Calculated properties

cubic AlSb, aluminum-site silicon (Si(Al)), 1×10²⁰ cm⁻³ defects in the -1 charge state, Si displaced on relaxation into an interstitial–vacancy-like pair, without phonon–carrier scattering | PBEsol (partly with r2SCAN force constants) + T-matrix and Boltzmann transport (remark: the same calculation in r2SCAN missed its lab check on dopants that give free carriers; the defect's scattering is probably a little low; from a small supercell, whose images affect the defect strongly) | reduction of the lattice thermal conductivity at 300 K 67 % | added thermal resistivity at 300 K 49 m K/kW
monoclinic ZrO2, iron in an interstitial position (Fe(i)), orientation-averaged, defect charge +3, spin moment 3 μB, concentration 1·10²⁰ cm⁻³, neglecting scattering by free electrons and holes | r2SCAN + T-matrix and Boltzmann transport (remark: this method missed its lab check on dopants that give free carriers; the defect's scattering is probably a little low; leaves out scattering by the defect's spin or reorientation; the host's anharmonic force constants fit less well than usual) | reduction of the lattice thermal conductivity at 300 K 19 % | added thermal resistivity at 300 K 22 m K/kW
zinc-blende AlAs [F-43m], Ni on Al's site, neutral, 3 unpaired electrons, 1e20 defects/cm³ | HSE06 (partly with r2SCAN force constants) + T-matrix and Boltzmann transport (remark: the same calculation in r2SCAN missed its lab check; leaves out scattering by the defect's spin or reorientation) | reduction of the lattice thermal conductivity at 300 K 53 % | added thermal resistivity at 300 K 11 m K/kW
diamond (C), magnesium at a substitutional site (Mg(C)), charge state 0, 2 unpaired spins, defect concentration 1e20 cm⁻³ | PBEsol (partly with r2SCAN force constants) + T-matrix and Boltzmann transport (remark: the same calculation in r2SCAN missed its lab check; leaves out scattering by the defect's spin or reorientation; rough, as its spin state depends on the k-points; sensitive to a small gap between the defect's levels) | reduction of the lattice thermal conductivity at 300 K 87 % | added thermal resistivity at 300 K 3.0 m K/kW